Calculated properties

- a-InGaZnO$_4$ (cooling rate 270 K/ps), O atom (bonded to 1 Ga and 3 Zn at 1.88 to 2.03 Å), pristine, quenched model 6: HSE06 on r2SCAN geometries (remark: such values missed their lab check; a learned potential made the glass) ¹⁷O NMR quadrupolar coupling parameter C_Q 2.26 MHz